Simulation summary

cubic SrTiO<sub>3</sub> (100) on a PbFCl-type NdSF (001) substrate
functional: r2SCAN+rVV10
work of separation: 0.928 J/m²
shortest distance across: 2.62 Å
interface dipole: 0.435 eV